We ran revTPSS on NaSc3HgSb3As (R3m) (remark: doubtful: it includes the strain energy of another functional's geometry) and found that its energy of mixing from NaSc3HgSb4 and NaSc3HgAs4 in the P-43m structure is -1.880 meV/atom.